DFT results

* In2GaPAs2(11-20) slab [P3m1], 8.4 Å slab: DFT-PBEsol (remark: doubtful: it includes the strain energy of another functional's geometry) surface energy 0.58 J/m²
* ordered Cd0.8Hg0.2Te [I-4]: Stillinger-Weber (force field) bulk modulus 43 GPa